Simulation summary

| Crystal | Symmetry | System | Theory | Remark | Result |
|---|---|---|---|---|---|
| Y2NiZn7 | P-4m2 | - | HISS | - | density of states within about 0.4 eV of the Fermi energy 0.455 states/eV per atom |
| Sr2LaIr6Si6 | Fmmm, No. 69 | - | PET-OMAD-S (machine-learned potential) | - | incompressibility 130 GPa |
| Ga3N2As | P3m1, No. 156 | Si_{Ga} center (site 3 of 6), 1 in 18 | SOGGA | - | density of states within about 0.4 eV of the Fermi energy 0.174 states/eV per atom |
| AuInSn | P4_2/mmc, No. 131 | - | DFT (PBEsol) | - | density of states within about 0.4 eV of the Fermi energy 0.339 states/eV per atom |
| NbWCo6 | P-6m2, No. 187 | neutral Va_{Co} center (site 2 of 2), 24-atom cell | DFT (r2SCAN) | - | density of states within about 0.4 eV of the Fermi energy 0.682 states/eV per atom; spin polarization P close to the Fermi level -23.32 %; maximum atom-resolved spin moment 0.768 Bohr magnetons |
| BeZn3Te4 | I-42m | (100) surface, 8.9 Å film | HISS | doubtful: it includes the strain energy of another functional's geometry | surface formation energy 0.93 J m-2 |
| CsHf2Br9 | P2/c, No. 13 | Te_{Br} center (site 2 of 5), 1 in 36 | vdW-DF-cx | doubtful: it includes the strain energy of another functional's geometry | substitutional energy 3.04 eV |
| Zr6CrN7 | R-3m, No. 166 | neutral Va_{Zr} center (site 2 of 3), 42-atom cell | DFT (r2SCAN) | doubtful | total spin moment ms of the cell 7.055 Bohr magnetons |
| Sc4PtCu2Ga | R-3m, No. 166 | (10-10) surface, 6.6 Å film | r²SCAN+SOC | - | density of states within about 0.2 eV of the Fermi energy 0.641 states/eV per atom |
| La5RuSn2 | Pbam | (010) surface, 18.7 Å film | DFT (PBEsol) | - | surface formation energy 0.89 J m-2 |
| Y3HfNi8 | R3m, No. 160 | neutral Va_{Y} center (next to 3 Hf, 12 Ni and 1 Y), 36-atom cell | DFT (r2SCAN) | - | density of states within about 0.4 eV of the Fermi energy 0.755 states/eV per atom |
| Ag2H2OFI | P2_1, No. 4 | neutral Va_{Ag} center (7-fold site), 28-atom cell | DFT (PBEsol) | - | computed widest band gap in the vicinity of the Fermi level 1.321 eV; computed energy gap between occupied and unoccupied states 0.000 eV |
| Cr2ZnC | P6_3/mmc, No. 194 | - | BLYP | - | density of states within about 0.4 eV of the Fermi energy 0.871 states/eV per atom |
| Ca2PF | Pmmn, No. 59 | (100) surface, 9.6 Å film | DFT (PBEsol) | - | computed bandgap 0.00 eV |
| K3Na3As2PH3 | R3, No. 146 | - | DFT (PBEsol) | - | ΔHf -0.32 eV per atom |
| Co2PdNi2 | - | (10-11) surface slab, about 9 Å thick (on the ordered crystal's own axes) | DFT (r2SCAN) | - | total magnetic moment per atom 1.12 μ_B/atom |
| CoCuAl | P21/m | - | DFT (r2SCAN) | - | a-axis lattice constant 3.884 angstrom; b lattice parameter 3.129 angstrom; c 6.320 angstrom |
| Pt4Ni3Ga | I4/mmm | (100) surface, 7.7 Å film | hybrid DFT (HSE06) | doubtful: the cells may be in different spin or electronic states, so their differences needn't come from the stated change | total magnetic moment per atom 0.53 μ_B/atom |
| Sb4SSe3Te2 | Cm, No. 8 | neutral Va_{Sb} center (site 3 of 4), 30-atom cell, from the pure elements | rev-vdW-DF2 | - | defect formation energy 2.05 eV |
| Ba2Ti6O13 | C2/m | La substituting for Ti (site 3 of 3), 1 in 12 | HSE12 | - | density of states within about 0.4 eV of the Fermi energy 0.061 states/eV per atom |
| Pd3B | Pnma | Pt substituting for Pd (13-fold site), 1 in 24 | PET-OMat-S (machine-learned potential) | - | substitutional energy 0.00 eV |
| Ag3NbS4 | P-43m, No. 215 | Cd_{Ag} center, 1 in 12 | PET-OMat-S (machine-learned potential) | - | substitutional energy -0.10 eV |
| Y6CuBi2 | P31m, No. 157 | Sn_{Bi} center, 1 in 6 | DFT (r2SCAN) | doubtful: two programs disagree under PBEsol | density of states within about 0.4 eV of the Fermi energy 0.678 states/eV per atom; total spin moment ms of the cell 15.39 Bohr magnetons |
| SrAg2BiF8 | P-1 | neutral F vacancy (next to 1 Ag), 36-atom cell, from the pure elements | DFT (PBEsol) | - | defect formation energy 1.80 eV |
| MnIr2Al4 | R-3m, No. 166 | (0001) surface, 20.1 Å film | DFT (r2SCAN) | - | surface formation energy 1.79 J m-2 |
| Ba12AlZn2 | I4/m | - | DFT (PBEsol) | - | isotropic aggregate VS 1.372 km s⁻¹; Debye temperature from elastic constants 125.6 K |
| Cs6K4CuAgSb4 | P2/m, No. 10 | - | SevenNet-0 (machine-learned potential) | - | atomic volume 42.7 Å³/atom |
| Ti3Mo2Si3 | Amm2 | Sn substituting for Si (site 4 of 4), 8.33% Sn | DFT (r2SCAN) | - | a-axis lattice constant 5.053 angstrom; b lattice parameter 12.73 angstrom; c 7.475 angstrom; mean distance between the dopant and its 11 nearest neighbours 2.798 angstrom; relative change in volume per atom 2.004 % |
| CoNi3Cu2Al6 | P4mm, No. 99 | Au_{Ni} center (site 2 of 3), 8.33% Au | PBEsol+DMFT | - | largest screened d-shell local moment in the paramagnetic phase 0.296 Bohr magnetons; largest instantaneous d-electron local moment 1.339 Bohr magnetons |
| InGaPSb | P3m1, No. 156 | Sn_{In} center, 11.1% Sn | DFT (PBEsol) | - | density of states within about 0.4 eV of the Fermi energy 0.225 states/eV per atom |
| Rb2LiInF6 | Fm-3m, No. 225 | Ca_{Rb} center, 1 in 8 | PET-OMat-S (machine-learned potential) | - | substitutional energy -1.26 eV |
| LaAl | Cmcm, No. 63 | - | DFT-LDA | - | density of states within about 0.4 eV of the Fermi energy 0.683 states/eV per atom |